{"formula": "α-cristobalite SiO2(101) with 4.9 single silanols per nm²", "case": "band of the umbrella of CH3 bonded to O (2 modes per cell) at the reacting site after the step O-Hf(OMe)3* + H2O → O-Hf(OH)(OMe)2* + MeOH (earlier: Hf(OMe)4 monomer binds at O-H and loses OMe as MeOH), 1.6 nm² cell", "xc": "rev-vdW-DF2", "remark": "not checked against measurements; the product may have lower forms", "out-of-plane IR intensity per cell [km/mol]": 1.2}